Computed values

With DFT-PBE, we obtain for N5 Nb2 Ti3 (space group No. 71) (biaxial ε∥ = -1%, (001) plane) a DOS within ~0.2 eV of EF of 0.441 states/eV per atom.
With DFT-r2SCAN, we obtain for N5 Nb4 Ta1 (space group No. 187) (remark: doubtful) a DOS within ~0.2 eV of EF of 0.064 states/eV per atom.
Calculations on NaCl-type ScP with DFT (LDA) yield a DOS within ~0.2 eV of EF of 0.134 states/eV per atom, a Voigt–Reuss–Hill shear modulus of 70.75 GPa, a Young's modulus (Voigt–Reuss–Hill average) of 175.0 GPa, an elastic constant C11 of 256.6 GPa, an elastic constant C12 of 37.67 GPa and an elastic constant C44 of 52.46 GPa.
With DFT-PBEsol, we obtain for Co3 Ge2 Si1 Ti3 (space group No. 174) (+3.6% uniaxial strain parallel to [1-100]) a DOS within ~0.2 eV of EF of 0.858 states/eV per atom, an energy relative to the unstrained structure of 11.04 meV atom⁻¹ and a uniaxial normal stress (compression negative) of 7.212 GPa.
Calculations on Mo1 N2 V1 (space group No. 187) (biaxial ε∥ = +2%, (0001) plane) with DFT-PBEsol yield a DOS within ~0.2 eV of EF of 0.567 states/eV per atom, an energy relative to the unstrained structure of 15.35 meV atom⁻¹ and a direction-averaged in-plane stress σip (positive for tension) of 13.04 GPa.
With DFT-PBE, we obtain for La2AgCuSb4 (space group P-4m2) a DOS within ~0.2 eV of EF of 0.281 states/eV per atom.
Calculations on Cu1 Ga1 N2 Rb1 (space group No. 115) (lattice fixed to that of RbCuAlN2) with DFT (LDA) yield a DOS within ~0.2 eV of EF of 0.272 states/eV per atom, a spin polarisation near the Fermi level of -22.18 % and a highest spin magnetic moment among all atomic sites of 0.355 Bohr magnetons.
With DFT-PBEsol, we obtain for Co2 Fe2 Ni1 (space group No. 107) (sheared by +1.2% between the [110] and [001] axes) a DOS within ~0.2 eV of EF of 1.254 states/eV per atom, a spin polarisation near the Fermi level of -73.94 %, a highest spin magnetic moment among all atomic sites of 2.552 Bohr magnetons, an energy relative to the unstrained structure of 0.683 meV atom⁻¹ and a shear stress σs of 1.685 GPa.
With DFT-PBEsol, we obtain for Ag3 Co1 (space group No. 65) a DOS within ~0.2 eV of EF of 0.795 states/eV per atom, a mean Fermi speed of 4.059 10⁵ m/s, a spin polarisation near the Fermi level of -62.80 % and a highest spin magnetic moment among all atomic sites of 1.771 Bohr magnetons.
With DFT-r2SCAN, we obtain for Mo2 N1 (space group No. 141) (biaxial ε∥ = +2%, (001) plane) a DOS within ~0.2 eV of EF of 0.634 states/eV per atom, an energy relative to the unstrained structure of 14.22 meV atom⁻¹ and a direction-averaged in-plane stress σip (positive for tension) of 9.566 GPa.
With r2SCAN+D4, we obtain for NaCl-type LuSe a DOS within ~0.2 eV of EF of 0.447 states/eV per atom and a mean Fermi speed of 9.154 10⁵ m/s.
Calculations on Cu1 Se3 (space group No. 123) with PBE+D3(BJ) (remark: doubtful) yield a DOS within ~0.2 eV of EF of 0.361 states/eV per atom.
Calculations on Au1 Cu3 Sn4 (space group No. 12) (biaxially strained by +1.6% in the (001) plane, cell otherwise fixed) with DFT-r2SCAN yield a DOS within ~0.2 eV of EF of 0.318 states/eV per atom, an energy relative to the unstrained structure of 6.116 meV atom⁻¹ and a direction-averaged in-plane stress σip (positive for tension) of 2.979 GPa.
Calculations on Co3 Fe1 Ge1 Ni3 (space group No. 99) with DFT-r2SCAN yield a DOS within ~0.2 eV of EF of 0.654 states/eV per atom, a spin polarisation near the Fermi level of -58.35 % and a highest spin magnetic moment among all atomic sites of 2.977 Bohr magnetons.
With optB88-vdW, we obtain for Bi2 Cl2 Sb1 Ta1 (space group No. 187) a DOS within ~0.2 eV of EF of 0.456 states/eV per atom.
With DFT-PBE, we obtain for Ba2 Nb1 O6 Zr1 (space group No. 123) (biaxial ε∥ = -0.8%, (100) plane) a DOS within ~0.2 eV of EF of 0.210 states/eV per atom.
With BLYP, we obtain for Ti2NbN3 (space group P-3m1) (+0.75% uniaxial strain along [0001]) a DOS within ~0.2 eV of EF of 0.495 states/eV per atom, an energy relative to the unstrained structure of 0.579 meV atom⁻¹ and a uniaxial normal stress (compression negative) of 2.383 GPa.
With DFT-PBEsol, we obtain for Sc1 Si2 Sn2 Sr1 (space group No. 38) (biaxial ε∥ = -1%, (001) plane) a DOS within ~0.2 eV of EF of 0.446 states/eV per atom and a direction-averaged in-plane stress σip (positive for tension) of -1.114 GPa.
With DFT-PBEsol, we obtain for C1 Cr1 Mo1 N1 (space group No. 187) a DOS within ~0.2 eV of EF of 0.373 states/eV per atom.
With DFT-r2SCAN, we obtain for TaSe2 (space group P63/mmc) a DOS within ~0.2 eV of EF of 0.774 states/eV per atom.
With DFT-PBEsol, we obtain for C5 Ta2 V2 W1 (space group No. 166) a DOS within ~0.2 eV of EF of 0.501 states/eV per atom.
With revTPSS, we obtain for Au2 Bi1 Pd1 (space group No. 156) (external pressure of 8 GPa) a DOS within ~0.2 eV of EF of 0.340 states/eV per atom.
With optB88-vdW, we obtain for Ge1 Ta1 (space group No. 216) a DOS within ~0.2 eV of EF of 0.829 states/eV per atom and a mean Fermi speed of 3.778 10⁵ m/s.
Calculations on rocksalt LaSb with r2SCAN+D4 (remark: doubtful) yield a DOS within ~0.2 eV of EF of 0.078 states/eV per atom.
With LDA+SOC, we obtain for Te2 Zr1 (space group No. 164) (lattice fixed to that of PtTe2) a DOS within ~0.2 eV of EF of 0.562 states/eV per atom and a mean Fermi speed of 4.242 10⁵ m/s.
Calculations on Cr1 Mo2 N3 (space group No. 187) with DFT (LDA) yield a DOS within ~0.2 eV of EF of 0.623 states/eV per atom.
Calculations on Hf2 Mo1 Si4 Ti1 (space group No. 6) with DFT-r2SCAN yield a DOS within ~0.2 eV of EF of 0.462 states/eV per atom.
With DFT-r2SCAN, we obtain for B1 In1 P1 Sb1 (space group No. 160) a DOS within ~0.2 eV of EF of 0.299 states/eV per atom and a mean Fermi speed of 8.843 10⁵ m/s.
Calculations on Al6 Au1 La2 Pt1 (space group No. 8) with DFT-r2SCAN (remark: doubtful) yield a DOS within ~0.2 eV of EF of 0.344 states/eV per atom.
With DFT-PBEsol, we obtain for Si3 Sn5 (space group No. 156) (biaxially strained by +1.5% in the (0001) plane, cell otherwise fixed) a DOS within ~0.2 eV of EF of 0.144 states/eV per atom, an energy relative to the unstrained structure of 4.034 meV atom⁻¹ and a direction-averaged in-plane stress σip (positive for tension) of 1.605 GPa.
Calculations on Cr1 N2 Ti1 (space group No. 187) (external pressure of 4 GPa) with DFT-PBEsol yield a DOS within ~0.2 eV of EF of 0.932 states/eV per atom, a mean Fermi speed of 1.780 10⁵ m/s, a spin polarisation near the Fermi level of 38.48 % and a highest spin magnetic moment among all atomic sites of 0.686 Bohr magnetons.
Calculations on C1 Hf1 Si1 Ta1 (space group No. 160) with DFT-r2SCAN yield a DOS within ~0.2 eV of EF of 0.612 states/eV per atom and a mean Fermi speed of 4.190 10⁵ m/s.